First-principles data

At the r2SCAN+rVV10 level, Au<sub>2</sub>CuSr<sub>3</sub> (101) in Pnma, #62 shows a specific surface energy of 0.58 J/m^2.
At the DFT-r2SCAN level, Na<sub>15</sub>Ge<sub>4</sub> (211) in I-43d, #220 shows a specific surface energy of 0.39 J/m^2.
According to r2SCAN+rVV10, calcium ferrite-type CaAl2O4 in Pnma has a crystal density of 4.02 g cm⁻³, an energy relative to the most stable decomposition products of 21 meV per atom and a cohesive energy of 6.38 eV/atom. As measured, CaAl2O4 (P21/c) has a density of 2.98 g/cm³ (printed as relative density).
According to DFT-r2SCAN, RuNb<sub>4</sub> in C2/m, #12 has a calculated band-gap energy of 0.00 eV.
According to the study of a defect (r2SCAN, against HSE06's band edges, with one trapped carrier's self-interaction removed), substitutional zinc on the gallium site (ZnGa) in GaN has an impurity formation energy for a Fermi level at the center of the band gap of 1.53 eV.
At the HSEsol level, Zn<sub>16</sub>Cd<sub>15</sub>MgSe<sub>32</sub> in I-4m2, #119 shows a crystal density of 5.49 g cm⁻³ and an energy relative to the most stable decomposition products of 14 meV per atom.
At the DFT-r2SCAN level, the (310) surface of tetragonal SiS2 in I-42d shows a specific surface energy of 0.69 J/m^2.
At the DFT-r2SCAN level, Fe3SnGe2 in P6/mmm shows a maximum on-site magnetic moment of 2.42 μB, a volume magnetization μ<sub>0M</sub> of 0.00 T, a magnitude of the spin polarisation P at the Fermi energy of 0.00 % and a FM stabilisation energy against the most favourable competing order of -15 meV per magnetic atom.